[DFT-LDA] B4PAs2Sb (11-20) surface (#160), 6.8 Å slab (remark: doubtful: it includes the strain energy of another functional's geometry): specific surface energy = 1.59 J/m2
[r²SCAN+rVV10] Ag2ZnSiO4 (#7), point defect Hg_Zn, sublattice concentration 1/4: calculated largest energy gap near the Fermi level = 0.705 eV, calculated E_LUMO − E_HOMO = 0.705 eV
[HISS] LaPtAlSi2 (100) surface (#107), 13.0 Å slab: density of states within about 0.2 eV of the Fermi energy = 0.216 states/eV per atom
[r²SCAN-L] In2NP (#8), neutral point defect Va_P (site 2 of 3), cell size N_atoms = 36: calculated E_LUMO − E_HOMO = 0.000 eV
[r²SCAN+rVV10+SOC] TaNb2WS8 (#187), point defect P_S (site 3 of 4), sublattice concentration 1/32 (remark: doubtful: the cells may differ in a second way, such as a distortion that only some of them made, so their differences needn't come from the stated change): energy of substitution = 2.17 eV
[PET-MAD-S 1.6 (machine-learned potential)] ordered Sn0.5Ge0.5SeTe (#1): mean atomic volume = 33.3 Å³ per atom
[PET-OMat-S (machine-learned potential)] ordered CdSe0.6Te0.4 (100) surface (#119), 4.4 Å slab: specific surface energy = 0.18 J/m2
[r2SCAN meta-GGA] ScHfMo4 (#216), neutral point defect Va_Sc, pure-element reservoirs, 24-atom supercell: energy of formation = 5.35 eV
[HSE06 hybrid DFT] HfNbMn2 (110) surface (#123), 8.7 Å slab: net magnetic moment μ = 0.93 Bohr magnetons per atom
[r2SCAN meta-GGA] Co4ZnGa3 (11-20) surface (#166), 4.0 Å slab (remark: doubtful: the cells may be in different spin or electronic states, so their differences needn't come from the stated change): net magnetic moment μ = 0.78 Bohr magnetons per atom
[r²SCAN+D3(BJ)-ATM] Ti5W3C4 (#160), point defect Hf_W (site 3 of 3), sublattice concentration 1/12 (remark: doubtful: the average over energy may be far from the value at the Fermi level itself, and can even change the other way): density of states within about 0.4 eV of the Fermi energy = 0.632 states/eV per atom
[DFT (PBEsol)] ordered Zr0.75Ti0.25S2, neutral point defect Va_S (next to 3 Zr) in a sheet, pure-element reservoirs, 36-atom supercell (remark: doubtful): energy of formation = 2.75 eV
[HSE06+D3(BJ)] TiV2Se6 (#12): calculated VBM–CBM gap = 0.00 eV
[HSE06 hybrid DFT] MnFeSi (10-10) surface (#189), 10.9 Å slab (remark: doubtful): electron work function = 4.31 eV
[r2SCAN meta-GGA] Rb2OsF2Br4 (C2/m), S substituting for F, 1 in 8 (remark: doubtful): calculated largest energy gap near the Fermi level = 0.380 eV
[rSCAN] MgZr3 (#123): density of states within about 0.4 eV of the Fermi energy = 0.935 states/eV per atom